## gas-phase reaction WBr₄F + HF → WBr₃F₂ + HBr
ωB97X-D3(BJ) results
internuclear separation of the reacting W–Br bond in the first reactant: 2.37 Å
Mayer bond order (MBO) of the reactive W–Br bond in the first reactant: 1.25
W partial charge in the first reactant (Hirshfeld scheme): 0.51 e
internuclear distance of the reacting H–F bond in the second reactant: 0.93 Å
Mayer bond index for the H-F bond that reacts in the second reactant: 0.97

## WBr₅ + AlI₃ → WBr₄I + AlBrI₂ (gas-phase ligand exchange)
ωB97X-D3(BJ) results
internuclear separation of the reacting W–Br bond in the first reactant: 2.39 Å
Mayer bond order (MBO) of the reactive W–Br bond in the first reactant: 1.20
W partial charge in the first reactant (Hirshfeld scheme): 0.39 e
internuclear distance of the reacting Al–I bond in the second reactant: 2.43 Å
Mayer bond index for the Al-I bond that reacts in the second reactant: 1.29
Hirshfeld atomic charge q(Al) in the second reactant: 0.35 e

## the reactant complex of the gas-phase protolysis W(OH)3Br2 + H2O → W(OH)4Br + HBr, doublet
ωB97X-D3(BJ) results
interatomic distance R(W-Br) for the bond cleaved during the reaction: 2.47 Å
tungsten-bromine bond order from Mayer analysis for the bond that the reaction breaks: 0.95
interatomic distance R(H-O) for the bond cleaved during the reaction: 0.97 Å
hydrogen-oxygen bond order from Mayer analysis for the bond that the reaction breaks: 0.94
r(W–O) for the bond made in the reaction: 2.33 Å
MBO of the W–O bond that forms in the reaction: 0.34

## pre-reaction complex of the gas-phase protolysis WBr₅ + (CH₃)₂NNH₂ → W(CH₃N(CH₃)NH)Br₄ + HBr, in the doublet electronic state
ωB97X-D3(BJ) results
interatomic distance R(W-Br) for the bond cleaved during the reaction: 2.48 Å
tungsten-bromine bond order from Mayer analysis for the bond that the reaction breaks: 1.02
interatomic distance R(H-N) for the bond cleaved during the reaction: 1.02 Å
hydrogen-nitrogen bond order from Mayer analysis for the bond that the reaction breaks: 0.92
r(W–N) for the bond made in the reaction: 2.16 Å
MBO of the W–N bond that forms in the reaction: 1.08